Calculated properties

Sc$_6$Ge$_2$Te$_3$S (C2/m, #12) by r²SCAN -> reflectance dip wavelength 490 nm, dip reflectance 35 %
BiAu$_2$Ca$_2$ (Cmmm, #65) by r2SCAN+rVV10 -> reflectance dip wavelength 520 nm, dip reflectance 41 %
BiAg$_4$Sb (F-43m, #216) by r²SCAN -> reflectance dip wavelength 450 nm, dip reflectance 57 %
Al$_6$Ag$_4$Sr (P-6m2, #187) by r²SCAN -> reflectance dip wavelength 480 nm, dip reflectance 62 %
RuIr2Zn (P4/mmm) by r²SCAN -> reflectance dip wavelength 520 nm, dip reflectance 62 %
SnZn$_4$Au$_3$Ca$_2$ (P-4m2, #115) by r²SCAN -> reflectance dip wavelength 660 nm, dip reflectance 65 %
CaNi2Ir3 (P6/mmm) by r²SCAN -> reflectance dip wavelength 600 nm, dip reflectance 64 %
aluminum (Al) by r²SCAN -> reflectance dip wavelength 710 nm, dip reflectance 73 %
YScCu2 (P4/mmm) by r²SCAN -> reflectance dip wavelength 410 nm, dip reflectance 32 %
La4Y3ScTe8 (R-3m) by r2SCAN+rVV10 -> reflectance dip wavelength 480 nm, dip reflectance 11 %
CuNiBa$_2$As$_2$ (P-6m2, #187) by r²SCAN -> reflectance dip wavelength 420 nm, dip reflectance 25 %
ZnAgHf$_2$ (P4mm, #99) by r²SCAN -> reflectance dip wavelength 630 nm, dip reflectance 53 %
Zn$_4$Au$_2$Sc (P4$_2$/mnm, #136) by r²SCAN -> reflectance dip wavelength 490 nm, dip reflectance 57 %
Al$_7$Au (Fm-3m, #225) by r²SCAN -> reflectance dip wavelength 560 nm, dip reflectance 80 %
Y$_2$CaP (R-3m, #166) by r2SCAN+rVV10 -> reflectance dip wavelength 440 nm, dip reflectance 24 %
La3Mg4Si4 (Immm) by r²SCAN -> reflectance dip wavelength 620 nm, dip reflectance 42 %